First-principles data

Q: What does PBEsol on HSE06 geometries give for an Al-on-N antisite defect in wurtzite aluminium nitride [P6₃mc] (charge -1, spin 1/2, about Cs symmetry, nucleus: N with 4 Al at 1.86 to 1.91 Å, 3.15 Å from the atom with the most spin, mean of 2 alike)?
A: The isotropic hyperfine parameter A_iso of ¹⁴N is 19.3 MHz, the axial part b of the ¹⁴N hyperfine interaction (A∥ = a_iso + 2b) is 3.48 MHz and the spin density integrated over the atom's Voronoi cell is 0.074 electrons.

Q: What does transition-state theory on r²SCAN+rVV10 give for HfCl4 adsorbed on a full inhibitor layer of benzaldehyde (bound by benzaldehyde → C7H5O* + ½ H2; 2.5 per nm²) on clean Ru(0001) (1.57 nm² supercell, gas pressure 10 Pa) (remark: not checked against measurements; the inhibitors move aside, over an unknown barrier; with estimated vibrations)?
A: The log₁₀ of the equilibrium fractional surface coverage of the undissociated molecule at 250 °C, reactions excluded is -1.5.

Task: estimate the ωB97M-V//ωB97X-D3(BJ) result for gaseous Ir(EtCp)(C2H4)2 (name: (ethylcyclopentadienyl)bis(ethylene)iridium).
Answer: C 2p character of the orbital vacated on vertical ionization 75 %, Ir 5d character of the orbital vacated on vertical ionization 18 %, H 1s character of the orbital vacated on vertical ionization 4 % and RMS radius of the orbital vacated by vertical ionization 2.2 Å

Task: estimate the r²SCAN-D4/SMD//B3LYP-D4 result for F⁻-promoted Si–O bond hydrolysis of the SiO₂ cluster model Si(OSiH₃)(OH)₂-OSiH₃ in water (associative pathway, 3 additional explicit waters, etchant concentration 1 mol/L) (remark: this method missed its lab check).
Answer: effective activation Gibbs energy at 25 °C (maximum rise above the lowest preceding minimum, reactants included) 63.4 kJ mol⁻¹ and log10 of the Eyring rate constant per bond (s⁻¹) at 25 °C and 1 M etchant 1.7

Task: estimate the r²SCAN with semicore states result for an In atom (bonded to 6 O at 2.09 to 2.55 Å) in amorphous InGaZnO4 (cooled at 3 K/ps) (defect-free, quenched sample 7) (remark: such values missed their lab check, which had only other elements; a learned potential made the glass).
Answer: ¹¹⁵In quadrupolar coupling constant C_Q 300 MHz

Q: What does rev-vdW-DF2//r²SCAN+rVV10 give for the reaction Ti(NMe2)4 → Ti(NMe2)3* + NMe2* (dissociative adsorption) on Mo(110), with half a layer of O in threefold hollows (2×1) (1.12 nm² cell) (remark: r2SCAN+rVV10 missed its lab check on barriers; a lower path may exist)?
A: The forward reaction barrier from the adsorbed state is 0.03 eV, the energy of the transition state above the separated reactants is -1.68 eV, the activation energy of the reverse reaction is 0.43 eV and the energetic span of the reaction path (largest rise from any state to a later one) is 0.03 eV.

Q: What does PBEsol + transition-state theory with r²SCAN vibrations give for hexagonal Pd₂Si (dipalladium silicide) [P6̄2m] (exactly stoichiometric) (remark: the same calculation in r2SCAN missed its lab check on diffusion in compounds; the vibrations may not be converged with the k-points; the crystal distorts easily, so it may depend on the cell; may be far off, as the crystal is nearly unstable; a lower path may exist)?
A: The lg(D⊥c/(cm²/s)) of Pd, net-transport non-tracer diffusivity, T = 100 °C is -20.3, the lg(D⊥c/(cm²/s)) of Pd, net-transport non-tracer diffusivity, T = 300 °C is -15.4 and the lg(D⊥c/(cm²/s)) of Pd, net-transport non-tracer diffusivity, T = 400 °C is -14.0.

Q: What does r²SCAN give for an additional H atom in a-Ti₆₀Ni₄₀ (in one cell, at the highest saddle of the easiest endless path, with nearby atoms Ni 1.59, Ti 1.87, Ti 1.97, Ti 1.97 Å away) (remark: a learned potential made the glass; no mode is imaginary here, as the unstable one also moves the host)?
A: The hydrogen vibrational wavenumber in the fixed host (lowest of three modes) is 78 cm⁻¹, the partial-Hessian vibrational frequency (only the H atom displaced, middle of three modes) is 1061 cm⁻¹ and the highest of the three H vibrational frequencies with host atoms fixed is 1691 cm⁻¹.

Task: estimate the r²SCAN result for O in an interstitial position in orthorhombic NiSi (nickel monosilicide) [Pnma] (remark: not checked against measurements).
Answer: formation energy relative to the most stable O site in the extreme Ni-rich limit, where a native defect has zero formation energy 0.31 eV, formation energy relative to the most stable O site in the extreme Si-rich limit, where a native defect has zero formation energy 2.06 eV and formation energy relative to the most stable O site, at the midpoint of the chemical potential range 1.01 eV

Q: What does GGA-PBEsol give for polar Pca2₁ Hf₀.₅Zr₀.₅O₂ containing Sc on 6.25% of cation sites together with compensating O-site vacancies on 1.56% of O sites (film orientation (111), biaxial strain 0%, one Hf₁₅Zr₁₅Sc₂O₆₃ SQS, switching path: uniform, polar ↔ spacer layer swap) (remark: not checked against measurements)?
A: The polarization switching barrier is 50.8 meV per formula unit, the ΔE between final and initial polarization states, E_final − E_initial, with dopants kept on their original sites is 13.4 meV per formula unit and the spontaneous polarization Ps (half the switched charge along c) is 50.6 μC/cm².

Q: What does DD-RSH-CAM give for K on Y's site in cubic Y2O3 [Ia-3] (on the 8a site with 6 O neighbours at a mean 2.28 Å)?
A: The upper limit of the stable charge-state range is 2 e and the lowest charge state that is stable is -2 e.

Q: What does DFT-LDA give for (Al, F) co-doped rutile TiO₂ with 1 Al replacing Ti and 1 F replacing O in 8 formula units (lowest-energy arrangement considered, 0% biaxial epitaxial strain, (110) film, space group Cm, No. 8, ideal rutile axes ordered a ≤ b) (remark: not checked against measurements)?
A: The lattice constant a is 4.537 Å, the b is 4.537 Å, the unit cell parameter c is 2.914 Å, the volume per formula unit is 30.00 Å^3 and the greatest deviation of any interaxial angle from 90° is 0.8 deg.